DFT results

compound  symmetry  functional  result  measured
NaCl-type cadmium(II) sulfide  -  PBE0  calculated minimum direct band gap 3.157 eV  CdS (P63mc): band gap 2.4 eV (295 K)
CdNi$_3$Sn$_4$O$_{12}$  Im$\bar{3}$, No. 204  PBE+U  lattice parameter a 7.787 angstrom  -